DFT results

formula, system, functional, remark, result
a free-standing (110) film of 8 cation layers cut from monoclinic (P21/c) ZrO2, with 1 × (O added as a peroxide) on each face per 39 Å² cell, r2SCAN+rVV10, not checked against measurements, "mean cation Bader charge Q_B in cation layer 1 from the surface, averaged over the upper and lower faces 2.62 e; mean cation Bader charge Q_B in cation layer 2 from the surface, averaged over the upper and lower faces 2.66 e; mean cation Bader charge Q_B in cation layer 3 from the surface, averaged over the upper and lower faces 2.67 e; mean cation Bader charge Q_B in cation layer 4 from the surface, averaged over the upper and lower faces 2.67 e"
freestanding (011)-oriented monoclinic Hf0.5Zr0.5O2 (P21/c) thin film with a thickness of 8 cation layers, "layered Hf/Zr ordering, 3 adsorbed H2O per face, 38 Å² surface cell", r2SCAN+rVV10, not checked against measurements; sensitive to the arrangement of H, "layer-averaged cation Bader charge (cation layer 1, numbered from the side with the higher vacuum level) 2.69 e; layer-averaged cation Bader charge (cation layer 2, numbered from the side with the higher vacuum level) 2.66 e; layer-averaged cation Bader charge (cation layer 3, numbered from the side with the higher vacuum level) 2.66 e; layer-averaged cation Bader charge (cation layer 4, numbered from the side with the higher vacuum level) 2.66 e; layer-averaged cation Bader charge (cation layer 5, numbered from the side with the higher vacuum level) 2.66 e; layer-averaged cation Bader charge (cation layer 6, numbered from the side with the higher vacuum level) 2.66 e"
unsupported 8-cation-layer (011) slab cleaved from ferroelectric o-HfO2 (Pca21), "c-axis polarization, 3 HCl added to each side of the slab, in-plane cell area 37 Å²", r2SCAN+rVV10, not checked against measurements; it may have no barrier to the lower form; only metastable, "average Bader charge on the cations of cation plane 1, counting from the surface with positive polarization charge 2.61 e; average Bader charge on the cations of cation plane 2, counting from the surface with positive polarization charge 2.64 e; average Bader charge on the cations of cation plane 3, counting from the surface with positive polarization charge 2.66 e; average Bader charge on the cations of cation plane 4, counting from the surface with positive polarization charge 2.66 e; average Bader charge on the cations of cation plane 5, counting from the surface with positive polarization charge 2.67 e; average Bader charge on the cations of cation plane 6, counting from the surface with positive polarization charge 2.67 e"
"a free-standing (01-12) film of 4 cation layers cut from α (corundum, R-3c) Ga2O3", "indexed on a 5.0 × 5.0 × 13.4 Å cell, bare", r2SCAN+rVV10, not checked against measurements, "mean cation Bader charge Q_B in cation layer 1 from the surface, averaged over the upper and lower faces 1.92 e; mean cation Bader charge Q_B in cation layer 2 from the surface, averaged over the upper and lower faces 1.96 e"